First-principles data

PBEsol on r2SCAN geometries gives Ru migration by the interstitial mechanism in TiB2 (space group P6/mmm) (remark: not checked against measurements; may not be converged with the cell's size) an E$_{sol}$ of Ru at the highest saddle point (μ_Ru = E$_{bulk}$) of 11.19 eV. r²SCAN predicts that Mo hopping between interstitial positions in ZrB$_2$ (space group P6/mmm, no. 191) (remark: not checked against measurements; may not be converged with the cell's size) has an E$_{sol}$ of Mo at the highest saddle point (μ_Mo = E$_{bulk}$) of 13.83 eV. optB86b-vdW on r2SCAN geometries predicts that Ag hopping between interstitial positions in MoSi$_2$ (space group I4/mmm, no. 139) (remark: not checked against measurements; may not be converged with the cell's size) has an E$_{sol}$ of Ag at the highest saddle point (μ_Ag = E$_{bulk}$) of 8.67 eV. RPBE on r2SCAN geometries gives Sn hopping between interstitial positions in WSi$_2$ (space group I4/mmm, no. 139) (remark: not checked against measurements; may not be converged with the cell's size; a lower, disordered structure isn't counted) an E$_{sol}$ of Sn at the highest saddle point (μ_Sn = E$_{bulk}$) of 10.62 eV. r²SCAN gives Cu hopping between interstitial positions in W (space group Pm$\bar{3}$n, no. 223) (remark: not checked against measurements) an E$_{sol}$ of Cu at the highest saddle point (μ_Cu = E$_{bulk}$) of 6.56 eV. r²SCAN predicts that Si hopping between interstitial positions in Ti (space group P6$_3$/mmc, no. 194) (remark: not checked against measurements) has an E$_{sol}$ of Si at the highest saddle point (μ_Si = E$_{bulk}$) of 1.08 eV. RPBE on r2SCAN geometries predicts that Mn migration by the interstitial mechanism in Ta (space group Im-3m) (remark: not checked against measurements; a lower path may be missing) has an E$_{sol}$ of Mn at the highest saddle point (μ_Mn = E$_{bulk}$) of 3.16 eV. PBEsol on r2SCAN geometries gives Li hopping between interstitial positions in Ti$_2$N (space group P4$_2$/mnm, no. 136) (remark: not checked against measurements) an E$_{sol}$ of Li at the highest saddle point (μ_Li = E$_{bulk}$) of 3.48 eV. r²SCAN gives Cu hopping between interstitial positions in Zr (space group P6$_3$/mmc, no. 194) (remark: not checked against measurements; a lower path may be missing) an E$_{sol}$ of Cu at the highest saddle point (μ_Cu = E$_{bulk}$) of 1.80 eV.